Within HSE06 on r2SCAN geometries, a Zn atom (bonded to 4 O; 3.34 Å from the defect) at an O vacancy holding one H (charge +1; as H on metal; the missing O was bonded to 2 Ga and 1 Zn; nearest metals Ga at 1.7 Å, Zn at 2.0 Å, Ga at 2.9 Å, Zn at 3.1 Å and Ga at 3.4 Å) in amorphous gallium zinc oxide with an atomic Ga:Zn ratio of 1:5 (remark: such values missed their lab check; a learned potential made the glass) is found to have a ⁶⁷Zn C_Q of -20.6 MHz.
the formation of CH* and adsorbed atomic carbon from CHC* on iridium (111) precovered with N at an areal density of 5.8 at./nm² (1.03 nm² cell) was studied in harmonic transition-state theory on optB88-vdW//rev-vdW-DF2 (remark: the same calculation in rev-vdW-DF2 missed its lab check on clean surfaces' barriers; the layer rearranges into a higher form than its reference, and a lower one may exist), where its log10 k$_f$(200 °C) in s⁻¹ equals -1.4, its log10 k$_f$(300 °C) in s⁻¹ equals 1.0 and its log10 k$_f$(400 °C) in s⁻¹ equals 2.8.
Within r2SCAN-D4/SMD//B3LYP-D4 with no outer waters, the formation of [Cu(C$_5$H$_{10}$NO$_2$S)(H$_2$O)$_3$]⁺ from [Cu(H$_2$O)$_6$]²⁺ and C$_5$H$_{10}$NO$_2$S⁻ with release of 3 H$_2$O in aqueous solution (ligand, in any protonation state: L-methioninate) (remark: the same calculation in ωB97M-V/SMD missed its lab check; the method's mean absolute error on like measurements is 10.1 log units) is found to have a log10 of the complex formation constant at 25 °C of 22.5.
Zr on Ga's site in zinc-blende GaAs [F-43m] (charge 0, spin 1/2, about D2 symmetry, nucleus: As with 3 Ga at 2.44 to 2.45 Å and 1 Zr at 2.61 Å, 2.61 Å from the atom with the most spin, mean of 4 alike) was studied in DFT-HSE06 (remark: the isotropic part lacks core polarization; in a test radical the isotropic part was over 25% off the all-electron value), where its Fermi contact hyperfine constant of ⁷⁵As equals -44.7 MHz and its ⁷⁵As anisotropic hyperfine constant b (A∥ = a + 2b) equals -2.53 MHz.
Substitutional F on the O site complexed with substitutional Si on the Zr site in monoclinic zirconia (charge 0, spin 1/2, on the O site with 4 Zr at a mean 2.21 Å, about C1 symmetry) was studied in PBEsol on HSE06 geometries (remark: this charge is never the stable one), where its total fluorine spin population equals 0.05 electrons, its total oxygen spin population equals 0.31 electrons, its total silicon spin population equals 0.56 electrons and its total zirconium spin population equals 0.07 electrons.
Within DFT-HSE06, Ge on Si's site next to Mg on Si's site in α-quartz SiO2 [P3221] (in its lowest form at each charge) (remark: depends on the cell's size; not checked against measurements) is found to have a formation energy change ΔE$_{form}$ of the defect in charge state 0 for a -1.5% hydrostatic change in cell volume of 87 meV, a formation energy change ΔE$_{form}$ of the defect in charge state 0 for a +1.5% hydrostatic change in cell volume of -89 meV, a formation enthalpy change of the defect in charge state 0 with -2% equibiaxial strain in the (001) plane of 294 meV, a formation enthalpy change of the defect in charge state 0 with +2% equibiaxial strain in the (001) plane of -329 meV, a formation energy at -1% strain under [100] uniaxial stress relative to the unstrained crystal, charge state 0, energetically most favourable orientation of 13 meV and a formation energy at +1% strain under [100] uniaxial stress relative to the unstrained crystal, charge state 0, energetically most favourable orientation of -126 meV.
Within r2SCAN with HSE06 band edges, interstitial Pd in Zn2SnO4 [P4122] (remark: a lower state may be missing; an unsure finite-size correction) is found to have a zero-phonon line for electron capture in charge state +3 of 1.89 eV, a Franck-Condon shift d$_{FC}$ for capture of an electron by a center of charge +3 of 1.10 eV and a classical barrier for nonradiative electron capture in the +3 charge state of 0.14 eV.
An O atom (neighbours Ga at 1.82 Å (which has 4 O), Ga at 1.83 Å (4 O), Zn at 1.96 Å (4 O)) in amorphous gallium zinc oxide with an atomic Ga:Zn ratio of 1:1 (defect-free, quenched sample 3) was studied in HSE06 ΔSCF on r2SCAN geometries (remark: not checked against measurements; a learned potential made the glass), where its O 1s XPS binding energy shift vs. the mean over O atoms in the defect-free film equals 0.07 eV.
An ordered monolayer of the alcohol C8H18O (R-OH → RO* + ½ H2, R = octyl) on bare Rh(111) surface (4.6 molecules per nm², 2 per cell) was studied in rev-vdW-DF2 (remark: this kind of calculation missed its lab check; such tilts were far too large), where its mean θ$_{tilt}$ (tail axis to surface normal) equals 36.5 deg.
Within r2SCAN on HSE06 geometries, substitutional Fe on the Mg site in rock-salt magnesium oxide (charge -1, spin 3/2, about D2h symmetry, nucleus: O with 5 Mg at 2.00 to 2.08 Å and 1 Fe at 2.23 Å, 2.23 Å from the atom with the most spin, mean of 4 alike) is found to have a spin density integrated over the atom's Voronoi cell of 0.026 electrons.
One Kr atom in amorphous phase of Y$_2$Si$_2$O$_7$ (at one cell's lowest site, centred 2.43 Å from the nearest atom of the undisturbed glass, closest contact Kr to O 2.86 Å) was studied in r2SCAN on r2SCAN+rVV10 geometries (remark: not checked against measurements; a learned potential made the glass; bonds of the glass change), where its incorporation energy E$_{inc}$ (free-gas reference, negative means bound) equals 1.21 eV.
the gas-phase ligand exchange PtF6 + SiH2Cl2 → PtHF5 + SiHCl2F was studied in r2SCAN-D4//ωB97X-D3(BJ) (remark: not checked against measurements; a species has a lower, rearranged form; strong spin-orbit coupling is left out), where its Δ$_r$H(298 K) equals -219.6 kJ mol⁻¹.
the Ge-Ge bond rupture of Ge(OH)-Ge under attack by OH⁻ in aqueous solution, at a corner of a ten-atom cage of germanium with H caps, as on a (111) face (cluster model) (3 further explicit waters, etchant at 1 mol/L, direct path with no adduct) was studied in r2SCAN-D4/SMD//B3LYP-D4 (remark: this method missed its lab check), where its G(reactant complex) − G(separated reactants) at 25 °C equals 4.6 kJ mol⁻¹, its ΔG(separated reactants → intermediate) at 25 °C, with the bond cleaved and a new substituent on the central atom equals 55.8 kJ mol⁻¹, its ΔG of TS2 vs. separated reactants (H transfer, 25 °C) equals 76.2 kJ mol⁻¹ and its Gibbs free energy of the product complex relative to the separated reactants at 25 °C equals 28.3 kJ mol⁻¹.
A top Zr atom (originally bonded to 6 F; already out on the surface, 6.4 Å from its lattice site) carrying 2 acac (the surface has 2 F fewer) on fluorinated m-ZrO$_2$(-111) with 18.0 F/nm² (in a rebuilt form of the surface, 1.33 nm² cell) was studied in r2SCAN+rVV10 (remark: the surface has many rebuilt forms, and lower ones may exist; the surface is metastable, as it has a lower form), where its Bader net atomic charge (NAC) of Zr equals 2.77 e, its net Bader charge of all ligands equals -1.05 e, its outward movement of the Zr atom equals -0.25 Å, its shortest Zr–surface bond length equals 2.15 Å and its residual coordination number of the Zr atom to the surface equals 3.
An ordered monolayer of the carboxylic acid C12H22O2 (R-COOH → RCOO* + H*, R = undec-10-enyl, H* on a surface anion) on clean (001) surface of monoclinic WO$_3$ was studied in optB88-vdW on rev-vdW-DF2 geometries (remark: not checked against measurements; a small difference, which magnifies errors; at one density or more, protons moved, so the layer isn't quite the equation's product), where its incremental reaction energy per added molecule (1.84 → 3.69 nm⁻², negative if exothermic) equals -2.7 eV.
Within RPBE on rescaled PBEsol geometries, a kink in the [011]-oriented step on the (100) surface of copper (Cu) [Fm-3m] (unreconstructed, from the vicinal (11 -2 1) surface with kinks 7.6 Å apart and terraces 9.3 Å wide) (remark: the same calculation in r2SCAN+rVV10 missed its lab check; not converged with the slab's thickness or the k-mesh) is found to have an estimated mean separation of thermally excited kinks (25 °C, independent-kink approximation) of 7.8 nm.
Within LAK on r2SCAN geometries, an In atom (bonded to 5 O; 3.84 Å from the defect) at an O vacancy holding one H (charge +1; as H on metal; the missing O was bonded to 3 In and 1 Ga; nearest metals In at 2.0 Å, In at 2.4 Å, Ga at 2.5 Å, In at 2.6 Å and In at 2.8 Å) in amorphous indium gallium oxide with an atomic In:Ga ratio of 3:1 (remark: such values missed their lab check, which had only other elements; a learned potential made the glass; includes a lasting rearrangement of the glass) is found to have a QCC C_Q for In-115 of -204 MHz.
The etch step (*Si)3CF + HF(g) → (*Si)2CHF + *SiF (HF breaking the C-Si back bond) on SiC (4H polytype, (000-1) surface, each top C singly F-terminated) (0.98 nm² cell) was studied in r2SCAN+rVV10 (remark: on the hexagonally stacked one of this polytype's two terraces; other bonds change too), where its change in zero-point energy from the adsorbed reactant to the transition state equals -0.04 eV, its ΔE$_{ZPE}$ of the transition state vs. separated reactants equals -0.02 eV and its ZPE correction to ΔE$_{rxn}$ (product relative to separated reactants) equals 0.06 eV.
Within BEEF-vdW on rev-vdW-DF2 geometries, an ordered monolayer of the thiol C11H24OS (R-SH → RS* + ½ H2, R = 11-hydroxyundecyl) on bare Ag(111) (3.97 molecules per nm², 2 per cell) (remark: not checked against measurements; without the metal adatoms that real thiolates bind) is found to have an energy change per molecule on reaction of the gas with the uncoated surface (negative if energy is released) of -0.99 eV.
Within HISS, a Ge dangling bond (backed by three Ge) with added NH2 near the interface of GeO2 on Ge(001) (1.4 Å into the Ge from interface 2) (remark: one site in one model; the site was built around H, so may be tight; a lower structure may be missing; the passivant also bonds to other atoms; its depth differs with its charge; not checked against measurements) is found to have an E$_{bind}$ (>0 = bound) relative to free NH$_2$•, charge 0 before and after of 2.89 eV, a binding energy (bound if positive) w.r.t. the free NH$_2$ radical, p-type limit with E$_F$ at the VBM of Ge of 2.89 eV, an energy released on binding a free NH$_2$ radical, Fermi level at the middle of the Ge band gap of 2.78 eV and an E$_{bind}$ (gas-phase NH$_2$ radical reference, >0 = bound), E$_F$ = E$_{CBM}$ of Ge of 2.32 eV.
Within ωB97M-V/SMD//B3LYP-D4, the aqueous cleavage of the Ge-O bond of Ge(OH)-OGeOH (a cluster model of GeO) by H2O2 (keeping its O-O bond) (3 further explicit waters, etchant at 1 mol/L, associative path) (remark: this method missed its lab check; no saddle was found, so a constrained structure stands in for it) is found to have an electronic energy of the first transition state (Ge-O bond formation) relative to the separated reactants of -26.0 kJ mol⁻¹ and an electronic energy of the third transition state relative to the separated reactants (Ge-O forms and Ge-O breaks) of -28.3 kJ/mol.
Within r2SCAN molecular dynamics, one impact of a neutral 15 eV Ar atom on Si(100)-2×1 fully covered by H-Si-Si-H dimers (incident along the normal, aimed at a point 0.1 Å from the middle of the widest gap between the top atoms, on a line that passes 1.91 Å from Si 1.2 Å below the top and 0.15 Å from Si 2.5 Å below the top, slab at 0 K, depths below the host's highest atom, negative above it) (remark: one trajectory, not a mean) is found to have a kinetic energy of the target slab 1.3 fs into the simulation of 0.00 eV, a kinetic energy of the target slab 8.9 fs into the simulation of 0.00 eV, a kinetic energy of the target slab 16.6 fs into the simulation of 0.01 eV, a kinetic energy of the target slab 24.3 fs into the simulation of 0.01 eV, a kinetic energy of the target slab 32.3 fs into the simulation of 0.07 eV and a kinetic energy of the target slab 41.5 fs into the simulation of 0.75 eV.
An Al substitutional complexed with a S substitutional in diamond (carbon) (charge +1, atom: C with 3 C at 1.52 to 1.54 Å and 1 S at 1.70 Å, 1.7 Å from the defect) was studied in HSE06 ΔSCF on r2SCAN geometries (remark: such values missed their lab check; one k-point can split like atoms by about 0.3 eV), where its change in carbon 1s binding energy from its perfect-crystal value equals 1.57 eV.
Within DFT-r2SCAN, F on O's site next to N on O's site in cubic Sc2O3 [Ia-3] (in its lowest form at each charge) (remark: the supercell may bias an open shell's anisotropy; not checked against measurements) is found to have a min. slope of formation energy vs. (001) biaxial tensile strain across orientational variants of the defect, q = -1, E$_F$ = VBM of -92 meV/%, a maximum dE_f/dε over defect orientations for biaxial tensile strain in the (001) plane, q = -1, E$_F$ at the VBM of -72 meV/%, a lowest slope of formation energy vs. tensile strain among defect orientations, uniaxial stress along [110], charge -1, Fermi level at the valence band maximum of -46 meV/% and a strain coefficient of the formation energy (tension positive) for uniaxial loading along [110] with free lateral relaxation, most positive over orientations, charge -1, Fermi level at E$_V$ of -9 meV/%.